First-principles data

Compound  System  Theory  Remark  Result
initially bare ZrN(100), after adsorbing 14.3 S per nm²  reaction 1/2 S2(g) → S(surface), 0.84 nm² cell  rev-vdW-DF2//r2SCAN+rVV10  not checked against measurements; a rebuilt layer, which a real surface needn't reach; its electronic state is in doubt; the slab may be too thin  ΔEr averaged over coverage from 0 to this value -1.50 eV; ΔEr averaged over the coverage interval starting at 9.5 nm⁻² and ending at this coverage -0.38 eV
C54-type TiSi2(001), clean and reconstructed, after S adsorption at 7.7 nm⁻²  reaction S(g) → S(surface), 1.57 nm² cell  r2SCAN+rVV10  not checked against measurements; a rebuilt layer, which a real surface needn't reach  ΔEr averaged over coverage from 0 to this value -4.98 eV
gold (111) surface, bare before adsorption, with 27.5 × 10¹⁴ F atoms/cm² adsorbed  reaction F(g) → F(surface), 0.87 nm² cell  r2SCAN+rVV10  this method missed its lab check; a rebuilt layer, which a real surface needn't reach  ΔEr averaged over coverage from 0 to this value -2.55 eV
tetragonal SrTiO3(001), SrO-ended, hydroxylated and restructured, bearing OH bridged between two Sr as well as lattice OH, with 1.7 OH nm⁻² replaced by Cl  reaction OH(surface) + HCl(g) → Cl(surface) + H2O(g), 1.21 nm² cell  r2SCAN+rVV10  not checked against measurements  ΔEr averaged over coverage from 0 to this value -1.08 eV; ΔEr averaged over the coverage interval starting at 0.8 nm⁻² and ending at this coverage -1.04 eV
(001) face of fluorinated anatase TiO2 (terminal F: 4.7 per nm²) after 1.6 O per nm² were each replaced by 2 F atoms  reaction O(surface) + F2(g) → 2 F(surface) + 1/2 O2(g), 1.28 nm² cell  HSE06//r2SCAN+rVV10  not checked against measurements; a rebuilt layer, which a real surface needn't reach  ΔEr averaged over coverage from 0 to this value -4.33 eV
Si(111), with one H on each top Si atom, after adsorbing 1.7 HCl per nm²  reaction HCl(g) → HCl(surface, split or whole), 1.15 nm² cell  HSE06//r2SCAN+rVV10  r2SCAN+rVV10 missed its lab check on metals; a rebuilt layer, which a real surface needn't reach  ΔEr averaged over coverage from 0 to this value -0.31 eV; ΔEr averaged over the coverage interval starting at 0.9 nm⁻² and ending at this coverage -0.57 eV
iridium (100) surface, bare before adsorption, with 10.2 × 10¹⁴ Br atoms/cm² adsorbed  reaction HBr(g) → Br(surface) + 1/2 H2(g), 1.18 nm² cell  rev-vdW-DF2//r2SCAN+rVV10  r2SCAN+rVV10 missed its lab check  ΔEr averaged over coverage from 0 to this value -1.00 eV
Ge(111) surface with each top-layer Ge bonded to one Cl, after 14.4 O/nm² are adsorbed  reaction O(g) → O(surface), 1.25 nm² cell  RPBE//r2SCAN+rVV10  r2SCAN+rVV10 missed its lab check on metals; a rebuilt layer, which a real surface needn't reach  ΔEr averaged over coverage from 0 to this value -4.83 eV
initially bare 4H-SiC(11-20) after adsorption of 14.9 HCl per nm²  reaction HCl(g) → HCl(surface, split or whole), 1.07 nm² cell  HSE06//r2SCAN+rVV10  r2SCAN+rVV10 missed its lab check on metals; a rebuilt layer, which a real surface needn't reach  ΔEr averaged over coverage from 0 to this value -1.76 eV; ΔEr averaged over the coverage interval starting at 11.2 nm⁻² and ending at this coverage -0.28 eV
diamond(100)-(2×1), with one H on each dimer atom, after replacing 1.0 H per nm² by Cl  reaction H(surface) + HCl(g) → Cl(surface) + H2(g), 1.01 nm² cell  HSE06//r2SCAN+rVV10  r2SCAN+rVV10 missed its lab check on metals  ΔEr averaged over coverage from 0 to this value 0.85 eV
reconstructed fluorinated wurtzite ZnO(10-10) surface bearing F, after adsorption of 3.0 HF molecules per nm²  reaction HF(g) → HF(surface, split or whole), 1.34 nm² cell  HSE06//r2SCAN+rVV10  not checked against measurements; a rebuilt layer, which a real surface needn't reach  ΔEr averaged over coverage from 0 to this value -0.42 eV; ΔEr averaged over the coverage interval starting at 1.5 nm⁻² and ending at this coverage -0.29 eV
rearranged form of bare monoclinic ZrO2(001), after replacing 5.6 O per nm² by S  reaction O(surface) + H2S(g) → S(surface) + H2O(g), 1.07 nm² cell  r2SCAN+rVV10  not checked against measurements; a rebuilt layer, which a real surface needn't reach  ΔEr averaged over coverage from 0 to this value -0.09 eV; ΔEr averaged over the coverage interval starting at 2.8 nm⁻² and ending at this coverage 0.11 eV
initially bare bixbyite Y2O3(111), after replacing 0.5 O per nm² by S  reaction O(surface) + H2S(g) → S(surface) + H2O(g), 1.94 nm² cell  RPBE//r2SCAN+rVV10  not checked against measurements  ΔEr averaged over coverage from 0 to this value -0.15 eV
In0.5Ga0.5As(110) + 4.1 Cl/nm² (adsorbed on the bare surface)  reaction 1/2 Cl2(g) → Cl(surface), 1.46 nm² cell  r2SCAN+rVV10  this method missed its lab check on metals; a rebuilt layer, which a real surface needn't reach; the alloy is an ordered stand-in  ΔEr averaged over coverage from 0 to this value -1.91 eV; ΔEr averaged over the coverage interval starting at 2.7 nm⁻² and ending at this coverage -1.67 eV
initially bare monoclinic WO3 (001) surface after exchanging 0.9 O nm⁻² for 2 F apiece  reaction O(surface) + 2 HF(g) → 2 F(surface) + H2O(g), 1.08 nm² cell  rev-vdW-DF2//r2SCAN+rVV10  not checked against measurements  ΔEr averaged over coverage from 0 to this value -0.73 eV
molybdenum (211) surface, bare before adsorption, with 1.0 × 10¹⁴ Br atoms/cm² adsorbed  reaction HBr(g) → Br(surface) + 1/2 H2(g), 0.97 nm² cell  r2SCAN+rVV10  this method missed its lab check; r2SCAN+rVV10's magnetism here may be an artefact  ΔEr averaged over coverage from 0 to this value -2.73 eV